DFT results

We ran RPBE//rev-vdW-DF2 on the reaction Zr(N(CH3)2)3(Cp)* → Zr(N(CH3)2)3* + (Cp)* on Si-terminated ZrSi2(021) (axes c < a < b) (remark: the path may rise further; only an estimate, as no saddle converged; the reactant is unbound in this method, so this means little) and found that its transition-state energy relative to the adsorbed reactant is 0.97 eV.
When an O atom (bonded to 2 In and 2 Zn at 1.97 to 2.25 Å) in a-In–Ga–Zn–O with cation ratio In:Ga:Zn = 1:1:4 (defect-free quenched configuration #6) is calculated with DFT-r2SCAN (remark: such values missed their lab check; a learned potential made the glass), the ¹⁷O C_Q is -2.42 MHz and the asymmetry parameter η of the electric field gradient tensor is 0.86.
We ran DFT-HSE06 on Mg replacing Ga near the interface of an amorphous Al2O3 layer on amorphous InGaZnO4 (at a depth of 0.2 Å in amorphous InGaZnO4 from interface 2, 5-fold coordinated by O) (remark: one site in one model; a metastable level; the glass itself may hold the carrier; involves a charge at which the stack's own anions bond to each other; this method missed its lab check) and found that its thermodynamic transition level ε(+1/0) relative to the valence band maximum of amorphous InGaZnO4 is 1.88 eV, its E_CBM(a-InGaZnO4) − ε(+1/0) is 0.74 eV, its thermodynamic transition level ε(+1/0) relative to the valence band maximum of amorphous Al2O3 is 1.75 eV and its E_CBM(a-Al2O3) − ε(+1/0) is 3.69 eV.
We ran LDA on r²SCAN+rVV10 geometries on a free-standing ZrO2 slab (parent phase: tetragonal P42/nmc, orientation: (101), cation layers: 6) (indexed on a 3.6 × 3.6 × 5.2 Å cell, with 2 H2O taken up on each face, doped with 2 Gd for Zr and 1 O vacancy per 45 Å² cell, dopants in the second cation layer) (remark: the same calculation in r2SCAN+rVV10 missed its lab check; includes a lasting rearrangement of the host) and found that its energy change on dopant segregation from the film center (negative if energetically preferred) is -0.313 eV per Gd.
We ran rev-vdW-DF2 on an ordered monolayer of the thiol C8H18S (R-SH → RS* + ½ H2, R = octyl) on bare tetragonal W2N(001), of the β-Mo2N type (Γ = 5.46 molecules nm⁻², 1/cell) (remark: not checked against measurements; the uncoated surface has a lower, rebuilt form) and found that its ΔE_rxn per molecule (vs uncoated surface + gas, negative if favourable) is -2.85 eV and its area-normalised energy of reaction between the uncoated substrate and the vapour (negative when exothermic) is -15.5 eV/nm².
We ran transition-state theory with Eckart tunneling on r²SCAN-D4//ωB97X-D3(BJ) on the homogeneous gas reaction in which PtCl2(CO)2 oxidatively adds GeH4 to afford PtH(GeH3)Cl2(CO)2 (remark: the same calculation in ωB97M-V missed its lab check on rates; may be far slower at low pressure) and found that its log₁₀ of the second-order rate constant (cm³ molecule⁻¹ s⁻¹) in the infinite-pressure limit at 100 °C is -25.8, its log₁₀ of the second-order rate constant (cm³ molecule⁻¹ s⁻¹) in the infinite-pressure limit at 200 °C is -23.1, its log₁₀ of the second-order rate constant (cm³ molecule⁻¹ s⁻¹) in the infinite-pressure limit at 300 °C is -21.3 and its log₁₀ of the second-order rate constant (cm³ molecule⁻¹ s⁻¹) in the infinite-pressure limit at 400 °C is -20.0.
We ran RPBE ΔSCF on r²SCAN+rVV10 geometries on a surface Ti atom (bonded to 8 Si, and to 2 C of the adsorbate; level with the adsorbate-free surface's top heavy atom) beside intact adsorbed C2H2 on clean C54-TiSi2(001) (adsorbed at a surface density of 0.64 × 10¹⁴ per cm²) (remark: its lab check passed, but had no case like this; the thin slab distorts; the surface is metastable, as it has a lower form; its calibration, in a metal, may not carry over) and found that its BE(Ti 2p3/2) relative to the Fermi edge with single-line experimental calibration is 453.71 eV.
We ran r²SCAN on HSE06 geometries on the complex formed by iron on the gallium site and germanium on the gallium site in wurtzite GaN (charge 0, spin 2, about C1 symmetry, nucleus: Ga with 4 N at 1.91 to 1.96 Å, 3.19 Å from the atom with the most spin) (remark: the isotropic part lacks core polarization; in a test radical the isotropic part was over 25% off the all-electron value) and found that its gallium-69 contact hyperfine constant is 9.77 MHz and its axial hyperfine coupling constant b of ⁶⁹Ga (with A∥ = a + 2b) is 0.77 MHz.